Calculated properties

* Ir on Ta's site in amorphous TaN, mean over sites: r²SCAN (remark: not checked against measurements; a learned potential made the glass; only 1 site gave a value; sites were chosen for an easy hop of the host's atom) activation energy of the vacancy hop relative to Ta's own (barrier difference less binding) -0.59 eV